- fluorinated monoclinic HfO2(001), with 7.6 bridging F per nm², C atom (bonded to H, O and 2 C) of intact adsorbed iPrOH, coverage 0.95 per nm²: HSE06 ΔSCF on r²SCAN+rVV10 geometries (remark: not checked against measurements; one of several forms of this termination; the surface is metastable, as it has a lower form) core-level C 1s binding-energy shift (relative to C bonded to H, O and 2 C in gaseous iPrOH) 0.18 eV
- amorphous SiO₂ bearing 4.1 silicon-bound CH₃ groups per square nanometer, C atom (in a molecule with no bond to the surface; bonded to 3 H and C; 3.5 Å above the adsorbate-free surface's top heavy atom; one of 2 alike) of intact adsorbed (3-aminopropyl)triethoxysilane, surface coverage 0.69 nm⁻²: HSE06 ΔSCF on r²SCAN+rVV10 geometries (remark: not checked against measurements; one small patch, and a learned potential made the glass) core-level C 1s binding-energy shift (relative to C bonded to 3 H and C in gaseous APTES) -0.19 eV